| crystal | space group | case | method | remark | result |
|---|---|---|---|---|---|
| MoCo2Al3 intermetallic | P4/mmm | - | LDA | - | DOS near EF (about ±0.4 eV) 0.696 states/eV per atom |
| WIr2Pt2 | P4/m | 1 + 1 superlattice | PET-OMat-S (machine-learned potential) | - | formation energy -0.18 eV atom⁻¹ |
| titanium manganese oxide Ti3Mn3O | P31m | (1+1) SL | GAM | doubtful: it includes the strain energy of another functional's geometry | formation energy -0.36 eV atom⁻¹ |
| Mg4Ta2Pd3Pt3 intermetallic | P4/mmm | (1+1) SL | PET-MAD-S 1.6 (machine-learned potential) | - | elastic stiffness constant C44 78.33 GPa; Poisson's ratio from the Hill-averaged bulk and shear moduli 0.311; polycrystalline longitudinal sound velocity 4.040 km s⁻¹; polycrystalline transverse sound velocity 2.115 km s⁻¹; Debye temperature from elastic wave velocities 280.5 K |
| YLu intermetallic | P-3m1 | (4+4) SL | LAK | - | calculated VBM–CBM gap 0.00 eV |
| LaFI2 | - | sheet, two layers, turned 180°, I over La | HSE06+D3 | - | calculated smallest direct gap 3.808 eV; bilayer E_bind per unit area 0.138 J m⁻² |
| molybdenum diphosphide | Cmc21 | - | OFR2 | doubtful: it includes the strain energy of another functional's geometry | formation energy -0.55 eV atom⁻¹ |
| Ge2InGaBi2Se2 | P3m1 | 2 + 2 superlattice | MACE-MPA-0+D3(BJ) (machine-learned potential) | - | formation energy -0.13 eV atom⁻¹ |
| AsMgSbSn | Cc | - | HSE | - | mean interatomic distance between antimony and its 4 nearest neighbouring atoms 2.814 angstrom |
| PSb2Y3 | I4/mmm | - | LDA | doubtful: it includes the strain energy of another functional's geometry | formation energy -1.32 eV atom⁻¹ |
| NiAs-type AlAs | P63/mmc | - | HSE | - | DOS near EF (about ±0.4 eV) 0.167 states/eV per atom |
| HNbSSe | R3m | (2+2) SL | r2SCAN+D3(BJ) | - | volume 15.9 Å³/atom |
| hafnium indium nitride Hf2InN | R-3m | - | RPA@r2SCAN | - | formation energy -1.00 eV atom⁻¹ |
| CrMnAsP | Pm | 1 + 1 superlattice | GGA-PBEsol | - | volume 12.8 Å³/atom |
| WGe2 | I4/mmm | - | MS2 | - | calculated VBM–CBM gap 0.00 eV |
| magnesium cadmium telluride MgCdTe2 | P4/mmm | (1+1) SL | r²SCAN | doubtful: two programs disagree under PBEsol | extinction coefficient k at 193 nm 2.311 |